First-principles data

crystal	space group	functional	theoretical electronic band gap [eV]
Na2YLaO4	P2/m, No. 10	DD-PBE0	6.2